DFT results

With r²SCAN, we obtain for H5KNa2Zn (space group Immm) (-1.5% biaxial strain in the (001) plane, other dimensions held) an elastic strain energy of 1.483 meV per atom and a direction-averaged in-plane stress σ_ip (positive for tension) of -1.278 GPa. Calculations on MoN2V (space group P-3m1) with r²SCAN yield an ab-plane ρ × λ of 6.476 10⁻¹⁶ Ω m² and a product of resistivity and electron mean free path along the c direction of 8.943 10⁻¹⁶ Ω m². Calculations on Be2MgP2 (space group P-3m1) with r²SCAN (remark: without LO-TO splitting) yield a highest optical phonon frequency at Γ of 531 cm^-1. Calculations on MoNi4 (space group I4/m) with r²SCAN (remark: doubtful) yield an in-plane Drude plasma frequency of 2.935 eV. Calculations on Cd2InMgPd6Si2 (space group R3m) with optB88-vdW yield an enthalpy of formation of -0.46 eV/atom. With r2SCAN+SOC, we obtain for Ga2LaLuZr (space group I-4m2) (at 2 GPa) a mean density of states in a window of roughly ±0.2 eV centred on E_F of 0.961 states/eV per atom. With HSE, we obtain for Nb2Si2Ti (space group P4/mbm) a mean density of states in a window of roughly ±0.4 eV centred on E_F of 0.247 states/eV per atom, a G_H of 139.6 GPa, a Hill-averaged Young's modulus of 339.7 GPa, an elastic stiffness constant C11 of 386.0 GPa, an elastic stiffness constant C12 of 105.6 GPa and an elastic stiffness constant C13 of 118.4 GPa. With r2SCAN+rVV10, we obtain for FeNb5 (space group P4/mmm) (+1.6% biaxial strain in the (001) plane) a mean density of states in a window of roughly ±0.2 eV centred on E_F of 1.056 states/eV per atom, a spin polarization near the Fermi level of 6.65 %, a maximum atom-resolved spin moment of 2.218 μ_B, an elastic strain energy of 6.243 meV per atom and a direction-averaged in-plane stress σ_ip (positive for tension) of 3.705 GPa.